First-principles data

Ti4Ge4AsTe3 (space group No. 99) was studied in r2SCAN meta-GGA, where its bulk modulus K equals 95 GPa.

Within r2SCAN meta-GGA, Gd2Ge2O7 (space group Fd-3m) is found to have a bulk modulus K of 210 GPa.

wadeite-type HfK2Si3O9 was studied in r2SCAN meta-GGA, where its bulk modulus K equals 70 GPa.

Within r2SCAN meta-GGA, Sn4Cu5 (space group No. 5) is found to have a bulk modulus K of 95 GPa.

Within r2SCAN meta-GGA, CuNb3O8 (space group P21/c) is found to have a bulk modulus K of 141 GPa.

Within r2SCAN meta-GGA, Ra7H12Cl2 (space group No. 174) is found to have a bulk modulus K of 30 GPa.

Al4Rh3Fe (space group No. 123) was studied in r2SCAN meta-GGA, where its bulk modulus K equals 190 GPa.

Within DFT (PBEsol), Al2Pt2Co (space group No. 139) is found to have a bulk modulus K of 210 GPa.

Pt3Ni2Si3 (space group No. 55) was studied in r2SCAN meta-GGA, where its bulk modulus K equals 194 GPa.

Ti7Rh10Ga3 (space group P4/mmm) was studied in r2SCAN meta-GGA, where its bulk modulus K equals 212 GPa.

Within DFT (PBEsol), cubic double perovskite OsCaBa2O6 is found to have a bulk modulus K of 124 GPa.

Within r2SCAN meta-GGA, Co4Fe3Mn (space group No. 229) is found to have a bulk modulus K of 204 GPa.

HfCe3O8 (space group No. 15) was studied in r2SCAN meta-GGA, where its bulk modulus K equals 152 GPa.

Within r²SCAN+rVV10, Ag5Cu3Pt8 (space group No. 166) is found to have a bulk modulus K of 205 GPa.

ZrNbSi (space group I4/mmm) was studied in r2SCAN meta-GGA, where its bulk modulus K equals 156 GPa.

Ga5Tl3O12 (space group No. 230) was studied in r2SCAN meta-GGA, where its bulk modulus K equals 146 GPa.